First-principles data

| Compound | Case | Method | Remark | Result |
|---|---|---|---|---|
| alpha-quartz silicon(IV) oxide | C_Si-Zr_Si pair, charge -1, spin 1/2, about C1 symmetry, nucleus: O with 1 C at 1.31 Å and 1 Zr at 2.00 Å, 1.31 Å from the atom with the most spin | HSE06 | a lower, rearranged state exists | isotropic part of the ¹⁷O hyperfine tensor -70.7 MHz; anisotropic ¹⁷O hyperfine coupling constant b (A∥ = a + 2b) -16.7 MHz; ¹⁷O C_Q -7.73 MHz; asymmetry parameter of the electric-field-gradient (EFG) tensor 0.32; net spin within the atom's Voronoi cell 0.096 electrons; s-projected spin magnetization within the atom's PAW sphere 0.008 electrons |
| hydroxylated monoclinic HfO2(-111), with 2.3 terminal OH and 2.3 bridging OH per nm² | reaction O-SiH2(NHtBu)* + H2O → O-SiH2(OH)* + tBuNH2 (co-reactant's ligand exchange; following O-H* + SiH2(NHtBu)2 → O-SiH2(NHtBu)* + tBuNH2; the grafted Si is bonded to two O of the surface), 1.31 nm² cell | RPBE//r²SCAN+rVV10 | not checked against measurements | reactant adsorption energy (negative if bound) -0.67 eV; reaction energy from separated reactants to separated products, best site found -1.11 eV |